HfO2 (Pca21), Sc on Hf's site next to Zr on Hf's site, charge 0, spin 1/2, about C1 symmetry, nucleus: Hf with 7 O at 2.02 to 2.25 Å, 2.25 Å from the atom with the most spin
functional: PBEsol on HSE06 geometries
remark: the electron may be partly the host's own; the isotropic part lacks core polarization
A_iso(¹⁷⁷Hf): -11.7 MHz
dipolar ¹⁷⁷Hf hyperfine coupling constant T (A∥ = a_iso + 2T): -0.39 MHz